Simulation summary

We ran rev-vdW-DF2 on scission of N(CH₃)₂* into CH₃N* and CH₃* on Al-terminated ZrAl₃ (110) in the D0₂₃ (ZrAl3-type) structure and found that its d(N–C) at the transition state for the bond being cleaved is 2.25 Å, its magnitude of the TS imaginary frequency with the slab atoms held fixed is 467 cm-1, its Q_ads^TS (Bader, net) is -1.42 e and its ΔZPE‡ (forward) is -0.16 eV.